Calculated properties

We ran PET-OMAD-S (machine-learned potential) on K3Na5S4 [P-43m] (remark: doubtful: the cell and its end members may not have kept one structure) and found that its ΔE_mix vs. Fm-3m Na2S and Fm-3m K2S is 46.18 meV/atom.